Computed values

At the HSE level, the Cl(C)–Ti(Si) complex in 4H-SiC (4H polytype, charge 0, spin 1/2, on the quasi-cubic site of C and the quasi-cubic site of Si, about Cs symmetry, nucleus: C with 4 Si at 1.87 to 1.89 Å, 4.05 Å from the atom with the most spin, mean of 2 alike) (remark: the ground state is unsure) shows a smallest-magnitude principal value of the ¹³C hyperfine tensor of 10.8 MHz, an intermediate-magnitude principal value of the ¹³C hyperfine tensor of 11.0 MHz, an A(¹³C) principal value (largest in magnitude) of 13.8 MHz and a core spin-polarisation contribution to the ¹³C Fermi contact term of -0.62 MHz.
According to HSE, the Ge(C)–O(C) complex in cubic diamond (C) (charge +1, spin 1/2, about Cs symmetry, nucleus: C with 3 C at 1.48 to 1.50 Å, with the most spin) has a smallest-magnitude principal value of the ¹³C hyperfine tensor of 60.9 MHz, an intermediate-magnitude principal value of the ¹³C hyperfine tensor of 61.5 MHz, an A(¹³C) principal value (largest in magnitude) of 293 MHz and a core spin-polarisation contribution to the ¹³C Fermi contact term of -92.5 MHz.